Simulation summary

## ZnCrTiS4 [Imma, #74]
r²SCAN results
log moment slope with log volume: 0.58
hydrostatic bulk modulus: 90.2 GPa

## MoZnSn4 [I4/mcm]
r²SCAN results
log moment slope with log volume: 7.10
hydrostatic bulk modulus: 81.9 GPa